With DFT-PBEsol, we obtain for the band of the bend of OH bonded to Si (the highest in wavenumber of 3 such; one mode per cell) at the reacting site before the step Mg-O-H* + HfCl4 → Mg-O-HfCl3* + HCl (earlier: MgCp2 binds at O-H and loses Cp as CpH, then H2O replaces the grafted group's Cp with OH, releasing CpH) on alpha-cristobalite SiO₂ (101) surface carrying 4.9 × 10¹⁴ single silanols/cm² (slab model with a cell area of 1.6 nm²) (remark: not checked against measurements; other bonds also changed, which the equation doesn't show) an infrared intensity (per cell, field normal to the surface) of 32 km/mol.